First-principles data

## Li3 Pu1 Se6 Ti2 (C2/m)
r2SCAN meta-GGA results
ρλ along the worst axis: 782 ×10⁻¹⁶ Ω m²
current spin polarisation P: 100 %

## Ba1 Pd1 Sn2 (Cmcm)
r2SCAN meta-GGA results
ρλ along the worst axis: 33.9 ×10⁻¹⁶ Ω m²

## Ca3Y4Te8 (C2/m)
r²SCAN+rVV10 results
ρλ along the worst axis: 37.9 ×10⁻¹⁶ Ω m²

## Ag1 Cu1 Mg2 (P4/mmm)
r2SCAN meta-GGA results
ρλ along the worst axis: 9.61 ×10⁻¹⁶ Ω m²

## Ba2Rh3 (P-3m1)
r²SCAN+rVV10 results
ρλ along the worst axis: 94.9 ×10⁻¹⁶ Ω m²
current spin polarisation P: 42 %

## Sr3Ga4Ge4 (C2/m)
r2SCAN meta-GGA results
ρλ along the worst axis: 52.1 ×10⁻¹⁶ Ω m²

## LaRuZn (P21/c)
r2SCAN meta-GGA results
ρλ along the worst axis: 39.6 ×10⁻¹⁶ Ω m²

## In1 P1 Sr3 (C2/m)
r²SCAN+rVV10 results
ρλ along the worst axis: 499 ×10⁻¹⁶ Ω m²

## LaNi2Ga3 (Cmcm)
r2SCAN meta-GGA results
ρλ along the worst axis: 21.7 ×10⁻¹⁶ Ω m²

## Ag1 Al3 (P2/c)
r2SCAN meta-GGA results
ρλ along the worst axis: 8.86 ×10⁻¹⁶ Ω m²

## Al2 Ce1 Zn2 (I4/mmm)
r2SCAN meta-GGA results
ρλ along the worst axis: 25.8 ×10⁻¹⁶ Ω m²

## Ni2 Sn1 Tb2 (P4/mbm)
r2SCAN meta-GGA results
ρλ along the worst axis: 20.8 ×10⁻¹⁶ Ω m²

## Dy1 Ge2 Pt1 (Immm)
r2SCAN meta-GGA results
ρλ along the worst axis: 44.8 ×10⁻¹⁶ Ω m²

## Au1 La2 Ni1 (Pmn2₁)
r2SCAN meta-GGA results
ρλ along the worst axis: 23.9 ×10⁻¹⁶ Ω m²

## N2 P1 U2 (P3̄m1)
r2SCAN meta-GGA results
ρλ along the worst axis: 55.8 ×10⁻¹⁶ Ω m²
current spin polarisation P: 100 %

## Ba4 Ni1 Zn3 (Pmm2)
r2SCAN meta-GGA results
ρλ along the worst axis: 44.1 ×10⁻¹⁶ Ω m²

## Ag5 Ca2 Ga5 (Pmmm)
r2SCAN meta-GGA results
ρλ along the worst axis: 17.8 ×10⁻¹⁶ Ω m²

## Al4 Ca2 Ir1 Pt3 (P4̄m2)
r2SCAN meta-GGA results
ρλ along the worst axis: 24.8 ×10⁻¹⁶ Ω m²

## O4 Pt2 Y1 (I4₁/a)
r2SCAN meta-GGA results
ρλ along the worst axis: 658 ×10⁻¹⁶ Ω m²

## Rh1 Ta2 W1 (P4/mmm)
r2SCAN meta-GGA results
ρλ along the worst axis: 11.1 ×10⁻¹⁶ Ω m²

## Nb4 Sc1 Te8 (P6₃/mmc)
r²SCAN+rVV10 results
ρλ along the worst axis: 93.7 ×10⁻¹⁶ Ω m²

## Co4 Si7 Ta4 (I4/mmm)
r2SCAN meta-GGA results
ρλ along the worst axis: 25.6 ×10⁻¹⁶ Ω m²

## Fe1 Ge1 Mn1 (Pnma)
r2SCAN meta-GGA results
ρλ along the worst axis: 23.6 ×10⁻¹⁶ Ω m²
current spin polarisation P: 61 %

## Ta5Mo4Ir (P4/mmm)
r2SCAN meta-GGA results
ρλ along the worst axis: 18.3 ×10⁻¹⁶ Ω m²